First-principles data

Ga2TeSe, 2D slab | DFT-r2SCAN (remark: doubtful) | electron affinity: 3.67 eV
GeBi2Te4, 2D slab, biaxially strained in plane by +2% | DFT-HSE06 (remark: doubtful) | electron affinity: 4.55 eV
MnClI, 2D slab | DFT-HSE06 (remark: not the ground state; doubtful) | electron affinity: 3.08 eV
Sb2Se2Te, 2D slab, biaxially strained in plane by +1.5% | HSE06@PBE | electron affinity: 4.70 eV
cadmium chloride, 2D slab | PBEsol+D3 | electron affinity: 3.71 eV
gallium(II) sulfide, 2D slab, -0.75% in-plane uniaxial strain perpendicular to the shortest lattice vector | DFT-PBEsol | electron affinity: 3.81 eV
InBr3, sheet | HSE06@PBE | electron affinity: 4.00 eV
WMoS4, sheet | HSE06@PBE | electron affinity: 3.60 eV
Sn4SSeTe2, 2D slab | DFT (LDA) (remark: doubtful) | electron affinity: 4.02 eV
GeSe, sheet, +0.5% biaxial strain in its plane | DFT-r2SCAN (remark: doubtful) | electron affinity: 3.33 eV
hafnium diselenide, 2D slab | rVV10 | electron affinity: 5.04 eV
In3GaSe3S, sheet, +1.2% biaxial strain in its plane | vdW-DF2 (remark: doubtful) | electron affinity: 4.73 eV
Bi2Te2Se, sheet, +0.75% biaxial strain in its plane | PBE+rVV10L | electron affinity: 4.70 eV
In3Se2S, 2D slab | optB86b-vdW (remark: doubtful) | electron affinity: 4.71 eV
WSSe, 2D slab, biaxially strained in plane by +0.8% | HSE06@PBE (remark: doubtful) | electron affinity: 3.93 eV
PtZrS2Se2, 2D slab, biaxially strained in plane by +1.5% | HSE06@PBE (remark: doubtful) | electron affinity: 4.66 eV
bismuth tellurochloride, 2D slab, uniaxial strain ε_xx = +0.8%, x ∥ shortest lattice vector | DFT-PBEsol (remark: doubtful) | electron affinity: 4.14 eV
tin monosulfide, 2D slab | DFT-PBE | electron affinity: 3.15 eV
GaIn3Te4, 2D slab, lattice parameters set to In3GaSe4 values | HSE06@PBE (remark: doubtful) | electron affinity: 3.62 eV
SnHf2S6, 2D slab | DFT-PBEsol | electron affinity: 5.50 eV
MoWSe4, 2D slab, biaxially strained in plane by -1% | PW91 | electron affinity: 3.72 eV
antimony trichloride, 2D slab | DFT-HSE06 | electron affinity: 4.03 eV
nickel bromide, 2D slab | DFT (LDA) | electron affinity: 5.38 eV
Sn2SSe3, sheet | HSEsol | electron affinity: 5.23 eV